Calculated properties

| Compound | Space group | System | Method | Remark | Result |
|---|---|---|---|---|---|
| ZrHfO<sub>4</sub> | Pc, No. 7 | Y dopant on a Hf site paired with an O vacancy, polar orthorhombic, layer-by-layer Hf/Zr ordering on (001), defect charge -1, O site (nearest neighbors: 2 Hf at 2.12–2.24 Å, 2 Zr at 2.15–2.26 Å) | r2SCAN meta-GGA | the vacancy's electrons may be shared out unevenly | O Bader charge (one atom, 2.9 Å from the defect center) -1.36 e; Zr Bader charge (one atom, 3.0 Å from the defect center) 2.44 e; O Bader charge (one atom, 3.2 Å from the defect center) -1.33 e; q<sub>Bader</sub>(O) averaged over 2 atoms 3.3 Å from the defect center -1.35 e; q<sub>Bader</sub>(O) averaged over 2 atoms 3.4 Å from the defect center -1.35 e; Zr Bader charge (one atom, 3.6 Å from the defect center) 2.66 e |
| Ru(0001) (clean surface) | - | O atom (bonded to C) of intact adsorbed Co(CO)3(NO), adsorbed at an areal density of 0.99/nm² | r²SCAN on r²SCAN+rVV10 geometries | partly dissociated, with a bond stretched by over 18%; a charge-transfer final state, so the main line may lie higher | Bader charge on core-ionised O, counting the hole's positive charge -0.70 e; adsorbate Bader electron gain in the core-hole state (overstates charge transfer) 0.88 |
| hydroxylated α-Al<sub>2</sub>O<sub>3</sub>(0001) slab carrying 15.3 bridging OH groups per square nanometer of surface | - | surface O atom (bonded to 2 Al, and to W of the adsorbate; 0.1 Å above the adsorbate-free surface's top heavy atom) beside the adsorbed product of the step O-H* + O-WCl4* → (O)2WCl3* + HCl (earlier: WCl5 binds at O-H and loses Cl as HCl), adsorbed at an areal density of 0.73/nm² | r²SCAN on r²SCAN+rVV10 geometries | the product may have lower forms; less sure, as electrons probably drifted into a level that the hole pulls down | Bader charge on core-ionised O, counting the hole's positive charge -0.79 e |
| amorphous InGaZnO<sub>4</sub> with 6.9 OH groups/nm² | - | O atom (in C5H8InO3; bonded to H and In, and to In of the surface; donating an H bond to O) of the adsorbed product of the step O-In(acac)2* + H2O → O-In(OH)(acac)* + Hacac (earlier: In(acac)3 binds at O-H and loses acac as Hacac), adsorbed at an areal density of 0.86/nm² | r²SCAN on r²SCAN+rVV10 geometries | one small patch, and a learned potential made the glass; the surface is metastable, as it has a lower form; the product may have lower forms | ground-state q<sub>Bader</sub>(O) -1.36 e; Bader charge on core-ionised O, counting the hole's positive charge -1.01 e; adsorbate Bader electron gain in the core-hole state (overstates charge transfer) 0.27 |
| ZnO(10-10) (wurtzite, clean surface) | - | surface O atom (bonded to H and 3 Zn; level with the adsorbate-free surface's top heavy atom) beside reacted HCOOH (split into CHO2 (on Zn) and H (on O)), adsorbed at an areal density of 0.75/nm² | r²SCAN on r²SCAN+rVV10 geometries | other products may be lower | ground-state q<sub>Bader</sub>(O) -1.30 e; Bader charge on core-ionised O, counting the hole's positive charge -1.00 e |
| monoclinic ZrO<sub>2</sub> | - | C dopant on an O site paired with a La dopant on a Zr site, defect charge -1, O site with CN = 4, host d(O–Zr) = 2.15–2.27 Å | r2SCAN meta-GGA | - | q<sub>Bader</sub>(O) averaged over 2 atoms 2.4 Å from the defect center -1.35 e; q<sub>Bader</sub>(Zr) averaged over 2 atoms 2.6 Å from the defect center 2.49 e; O Bader charge (one atom, 2.7 Å from the defect center) -1.18 e; Zr Bader charge (one atom, 2.9 Å from the defect center) 2.58 e; O Bader charge (one atom, 2.9 Å from the defect center) -1.29 e; O Bader charge (one atom, 3.0 Å from the defect center) -1.35 e |
| ZrSiO<sub>4</sub> | I4<sub>1</sub>/amd, No. 141 | F dopant on an O site paired with a Si vacancy, defect charge of -3 | r2SCAN meta-GGA | - | O Bader charge (one atom, 3.2 Å from the defect center) -1.50 e; Zr Bader charge (one atom, 3.3 Å from the defect center) 2.71 e; Si Bader charge (one atom, 3.4 Å from the defect center) 3.18 e; O Bader charge (one atom, 3.5 Å from the defect center) -1.49 e; q<sub>Bader</sub>(O) averaged over 2 atoms 3.7 Å from the defect center -1.49 e; q<sub>Bader</sub>(Zr) averaged over 2 atoms 3.9 Å from the defect center 2.67 e |
| a-Si<sub>2</sub>N<sub>2</sub>O with 1.7 NH<sub>2</sub>/nm², 3.4 OH/nm² and 3.4 NH/nm² | - | O atom (bonded to N and Si of the surface) of adsorbed atomic O, adsorbed at an areal density of 0.85/nm² | r²SCAN on r²SCAN+rVV10 geometries | one small patch, and a learned potential made the glass; the surface is metastable, as it has a lower form; a bond of the surface opens | ground-state q<sub>Bader</sub>(O) -1.01 e; Bader charge on core-ionised O, counting the hole's positive charge -0.60 e; adsorbate Bader electron gain in the core-hole state (overstates charge transfer) 0.59 |
| hydroxylated MgO(111), with 13.1 bridging OH per nm² | - | surface O atom (bonded to H, and to C of the adsorbate; donating an H bond to F; 2.4 Å above the adsorbate-free surface's top heavy atom) beside reacted CF2 (split into CHFO (with OH from the slab, with no bond to the surface) and F (on Mg)), coverage 1.09 per nm² | r²SCAN on r²SCAN+rVV10 geometries | other products may be lower; less sure, as electrons probably drifted into a level that the hole pulls down | Bader charge on core-ionised O, counting the hole's positive charge -0.76 e |
| hydroxylated (0001) surface of hexagonal La<sub>2</sub>O<sub>3</sub> with 10.0 OH groups per nm² | - | surface O atom (bonded to 3 La, and to Hf of the adsorbate; 0.3 Å below the adsorbate-free surface's top heavy atom) beside the adsorbed product of the step O-H* + O-Hf(C5H5)(NMe2)2* → (O)2Hf(C5H5)(NMe2)* + HNMe2 (earlier: HfCp(NMe2)3 binds at O-H and loses NMe2 as HNMe2), adsorbed at an areal density of 0.83/nm² | r²SCAN on r²SCAN+rVV10 geometries | one of several forms of this termination; the surface is metastable, as it has a lower form; the product may have lower forms | ground-state q<sub>Bader</sub>(O) -1.31 e |
| bare monoclinic HfO2(001) | - | surface O atom (bonded to 2 Hf, and to C of the adsorbate; 0.2 Å below the adsorbate-free surface's top heavy atom) beside intact adsorbed CO2, coverage 0.95 per nm² | r²SCAN on r²SCAN+rVV10 geometries | the surface is metastable, as it has a lower form | ground-state q<sub>Bader</sub>(O) -1.27 e; Bader charge on core-ionised O, counting the hole's positive charge -0.74 e |
| bare Si0.5Ge0.5(100), with buckled dimers (p(2×2)) | - | O atom (bonded to O, and to Si of the surface) of intact adsorbed O2, coverage 0.82 per nm² | r²SCAN on r²SCAN+rVV10 geometries | one random arrangement of the alloy; at best metastable, as a reacted form is lower; less sure, as electrons probably drifted into a level that the hole pulls down | Bader charge on core-ionised O, counting the hole's positive charge -0.50 e; adsorbate Bader electron gain in the core-hole state (overstates charge transfer) 0.47 |
| α-cristobalite SiO2(101) with 4.9 single silanols per nm² | - | surface O atom (bonded to H and Si, and to Ga of the adsorbate; donating an H bond to O; 0.1 Å below the adsorbate-free surface's top heavy atom) beside the adsorbed product of the step O-GaMe2* + O3 → O-GaMe(OOOMe)* (earlier: GaMe3 binds at O-H and loses Me as CH4), coverage 0.61 per nm² | r²SCAN on r²SCAN+rVV10 geometries | the product may have lower forms | ground-state q<sub>Bader</sub>(O) -1.47 e; Bader charge on core-ionised O, counting the hole's positive charge -1.04 e |
| Al(111) (clean surface) | - | O atom (bonded to 3 Al of the surface) of reacted Mo(CO)6 (split into C6MoO5 (on Al) and O (on Al)), adsorbed at an areal density of 0.91/nm² | r²SCAN on r²SCAN+rVV10 geometries | other products may be lower | ground-state q<sub>Bader</sub>(O) -1.75 e; Bader charge on core-ionised O, counting the hole's positive charge -1.06 e; adsorbate Bader electron gain in the core-hole state (overstates charge transfer) 0.37 |
| OH-terminated β-Ga<sub>2</sub>O<sub>3</sub>(010) with 5.8 terminal and 5.8 bridging hydroxyls per nm² | - | surface O atom (bonded to H, and to O of the adsorbate; 0.2 Å above the adsorbate-free surface's top heavy atom) beside reacted atomic O (turned into HO2 (with OH from the slab, on Ga)), adsorbed at an areal density of 0.73/nm² | r²SCAN on r²SCAN+rVV10 geometries | other products may be lower | ground-state q<sub>Bader</sub>(O) -0.68 e |
| m-HfO<sub>2</sub>(010) with TiN(001) top and bottom electrodes and 7.5 additional O atoms per nm² | - | added O atom (bonded to 4 Ti at 1.98 to 2.27 Å; 0.3 Å into the electrode from the electrode's outer plane) at interstitial O (0.3 Å into the electrode from the electrode's outer plane) in a stack | r2SCAN meta-GGA | one small model of the interface; includes a wider rearrangement of the stack; atoms move off their sites | q<sub>Bader</sub>(O) in the ground state -1.29 e |